crystal & symmetry & functional & result \\
\hline
MnRhVO6 & P-31c & r2SCAN+U & 3d orbital population per Mn atom (occupied states) 4.8; band center ε_3d − E_VBM of occupied Mn states -4.67 eV; 4d orbital population per Rh atom (occupied states) 7.1; band center ε_4d − E_VBM of occupied Rh states -3.11 eV; 3d orbital population per V atom (occupied states) 2.9; band center ε_3d − E_VBM of occupied V states -4.40 eV \\
Rb3Ca2MgCl9 & P-3m1 & r2SCAN+rVV10 & 4p orbital population per Rb atom (occupied states) 6.0; band center ε_4p − E_VBM of occupied Rb states -8.71 eV; 3p orbital population per Cl atom (occupied states) 5.8; band center ε_3p − E_VBM of occupied Cl states -1.17 eV \\
Cs3BiF8 & P63mc & DFT (r2SCAN) & 5p orbital population per Cs atom (occupied states) 5.9; band center ε_5p − E_VBM of occupied Cs states -5.54 eV; 6s orbital population per Bi atom (occupied states) 1.0; band center ε_6s − E_VBM of occupied Bi states -9.72 eV; 6p orbital population per Bi atom (occupied states) 0.8; band center ε_6p − E_VBM of occupied Bi states -5.12 eV \\
WMo2Te4Se2 & P3m1 & r2SCAN+rVV10 & 5d orbital population per W atom (occupied states) 5.2; band center ε_5d − E_VBM of occupied W states -2.43 eV; 4d orbital population per Mo atom (occupied states) 5.3; band center ε_4d − E_VBM of occupied Mo states -2.81 eV; 5s orbital population per Te atom (occupied states) 1.8; band center ε_5s − E_VBM of occupied Te states -11.39 eV \\
Na2AgSnCl6 & R3 & r2SCAN+rVV10 & 4d orbital population per Ag atom (occupied states) 9.8; occupied Ag 4d band center relative to the Fermi level -3.12 eV; 5s orbital population per Sn atom (occupied states) 1.6; occupied Sn 5s band center relative to the Fermi level -6.16 eV; 5p orbital population per Sn atom (occupied states) 1.5; 3p orbital population per Cl atom (occupied states) 5.5 \\
Pb6Sb2O13 & Imm2 & DFT (r2SCAN) & 6s orbital population per Pb atom (occupied states) 1.5; band center ε_6s − E_VBM of occupied Pb states -5.80 eV; 6p orbital population per Pb atom (occupied states) 0.9; band center ε_6p − E_VBM of occupied Pb states -3.06 eV; 5s orbital population per Sb atom (occupied states) 0.7; band center ε_5s − E_VBM of occupied Sb states -8.04 eV \\
orthorhombic PtSi & Pnma & DFT (r2SCAN) & 5d orbital population per Pt atom (occupied states) 8.9; occupied Pt 5d band center relative to the Fermi level -5.14 eV; 3p orbital population per Si atom (occupied states) 2.7; occupied Si 3p band center relative to the Fermi level -5.33 eV \\
Na2CrSb2S6 & C2/m & DFT (r2SCAN) & 3d orbital population per Cr atom (occupied states) 4.7; occupied Cr 3d band center relative to the Fermi level -2.69 eV; 5s orbital population per Sb atom (occupied states) 1.8; occupied Sb 5s band center relative to the Fermi level -8.63 eV; 5p orbital population per Sb atom (occupied states) 2.3; 3p orbital population per S atom (occupied states) 4.7 \\
AgNb2O6 & P21/c & DFT (r2SCAN) & 4d orbital population per Ag atom (occupied states) 9.4; band center ε_4d − E_VBM of occupied Ag states -2.92 eV; 4d orbital population per Nb atom (occupied states) 2.5; band center ε_4d − E_VBM of occupied Nb states -4.23 eV; 2p orbital population per O atom (occupied states) 4.9; band center ε_2p − E_VBM of occupied O states -2.96 eV \\
Ba2PdGa3 & Fmmm & DFT (r2SCAN) & 4p orbital population per Ga atom (occupied states) 2.5; occupied Ga 4p band center relative to the Fermi level -2.08 eV \\
Rb3LiMn2Br8 & P-3m1 & r2SCAN+U+rVV10 & 4p orbital population per Rb atom (occupied states) 6.0; band center ε_4p − E_VBM of occupied Rb states -9.67 eV; 3d orbital population per Mn atom (occupied states) 5.2; band center ε_3d − E_VBM of occupied Mn states -2.87 eV; 4p orbital population per Br atom (occupied states) 5.7; band center ε_4p − E_VBM of occupied Br states -1.56 eV \\
CaPt3As & P4/nmm & DFT (r2SCAN) & 5d orbital population per Pt atom (occupied states) 9.1; occupied Pt 5d band center relative to the Fermi level -3.32 eV; 4s orbital population per As atom (occupied states) 1.6; occupied As 4s band center relative to the Fermi level -12.62 eV; 4p orbital population per As atom (occupied states) 3.7; occupied As 4p band center relative to the Fermi level -5.07 eV \\